Computed values

r²SCAN+rVV10 predicts that the (001) surface of rutile (P42/mnm) SnO2 (bare, lowest termination found) (remark: not checked against measurements) has a surface energy of 2.35 J/m².

r²SCAN+rVV10 predicts that the (111) surface of non-polar orthorhombic (Pbcn) ZrO2 (with water at a chemical potential of -1.5 eV from a free molecule's energy at 0 K, lowest termination found) (remark: this method missed its lab check; the Pbcn crystal isn't quite a minimum) has a surface energy of 1.35 J/m².

r²SCAN+rVV10 gives the monoclinic Hf$_{0.5}$Zr$_{0.5}$O$_2$ (P21/c) (001) surface (bare, lowest termination found) (remark: not checked against measurements) a surface energy of 1.85 J/m².

r²SCAN+rVV10 gives the (010) surface of antipolar orthorhombic (Pbca) HfO2 (long axis a, with water at a chemical potential of -1.0 eV from a free molecule's energy at 0 K, lowest termination found) (remark: this method missed its lab check) a surface energy of 1.24 J/m².

r²SCAN+rVV10 predicts that the (111) surface of cubic (fluorite, Fm-3m) CeO2 (with water at a chemical potential of -1.5 eV from a free molecule's energy at 0 K, lowest termination found) (remark: not checked against measurements) has a surface energy of 1.06 J/m² and a water coverage of 0 H2O per nm².